Calculated properties

the ionization equilibrium [Ce(H₃SiO₄)₂(H₂O)₆]⁺ ⇌ H⁺ + [Ce(H₃SiO₄)₂(OH)(H₂O)₄] + H₂O in aqueous media (ligand, in any protonation state: silicate) was studied in ωB97M-V/SMD//B3LYP-D4 with no outer waters and a literature proton hydration energy (remark: this method missed its lab check; the method's mean absolute error on like measurements is 4.1 log units), where its acid dissociation exponent at 25 °C equals 9.6 and its standard molar Gibbs energy of reaction at 25 °C equals 54.7 kJ mol⁻¹.